First-principles data

otherwise H-passivated (110) surface of Si, band of the antisymmetric Si-Cl stretch of Cl bonded to Si (one mode per cell) at the reacting site after the step SiH2Cl2(g) → SiHCl2* + H* (at two bonded surface atoms (bare Ge and bare Ge)), 1.3 nm² cell; PBEsol (remark: not checked against measurements; the product may have lower forms; rough, from few k-points); infrared intensity per cell, sum of the two in-plane polarizations 150 km/mol
amorphous In-Ga-Zn oxide (In:Ga:Zn = 3:1:2), O atom (bonded to 2 In and 1 Ga; 3.12 Å from the defect) at an O vacancy (charge 0; the missing O was bonded to 3 In; nearest metals In at 1.8 Å, In at 1.8 Å, In at 2.1 Å, Ga at 3.6 Å and Zn at 3.7 Å); LAK on r²SCAN geometries (remark: such values missed their lab check; a learned potential made the glass); C_Q (e²qQ/h) of ¹⁷O 4.30 MHz